r²SCAN gives the (010) surface of Nb3Ru (Cmcm) (9.0 Å film) a work function of 4.38 eV. Measurements on Ni2Si (Pnma) find a work function of 4.94 eV. HSE predicts that the (100) surface of Ni2Si (P4/nmm) (8.5 Å film) has a work function of 4.81 eV. GGA-PBEsol predicts that a (100) slab of AgCuSb (I4/mmm, No. 139) (8.3 Å thick) has a work function of 4.43 eV. r²SCAN predicts that a (010) slab of Pt5Ni (approximately 12 Å thick, with Ir on the outermost Pt sites) has a work function of 5.74 eV. HSE predicts that a (100) slab of Nb8Ni (I4/mmm, No. 139) (19.1 Å thick) has a work function of 3.57 eV. GGA-PBEsol predicts that the (110) surface of TmAg2In (Fm-3m) (9.7 Å film) has a work function of 3.45 eV. r²SCAN predicts that a (100) slab of Ca2Ag (I4/mmm, No. 139) (7.3 Å thick) has a work function of 2.96 eV. DFT-LDA gives a (100) slab of AgCuNiSn (Ama2, No. 40) (8.7 Å thick) a work function of 4.86 eV. r²SCAN predicts that the (001) surface of TaCo2B4 (Immm) (6.2 Å film) has a work function of 5.01 eV. GGA-PBEsol gives a (100) slab of ScAuAg (P4/nmm, No. 129) (8.8 Å thick) a work function of 3.91 eV. r²SCAN predicts that a (110) slab of HfV2P (Cmcm, No. 63) (12.6 Å thick) has a work function of 3.84 eV. rMS-RPBEl predicts that a (0001) slab of CoPd (roughly 8 Å in thickness, a {111} face of the cubic parent, outermost palladium substituted with ruthenium) has a work function of 5.19 eV. MS0 gives a two-dimensional crystal of La2SeSTe4 (Amm2, No. 38) (1-layer slab) (remark: doubtful: the differences between the cells may be largely numerical noise or rounding) a work function of 4.94 eV. r²SCAN predicts that a (10-10) slab of TiPdIn (P6_3/mmc, No. 194) (8.0 Å thick) has a work function of 4.78 eV. HISS gives a (010) slab of SrCuMnSe3 (P2_1/m, No. 11) (5.9 Å thick) (remark: doubtful: this k-mesh is coarse for a metal) a work function of 4.56 eV. HSE predicts that a (100) slab of platinum monoboride (approximately 8 Å thick, with Pd on the outermost Pt sites) has a work function of 4.56 eV.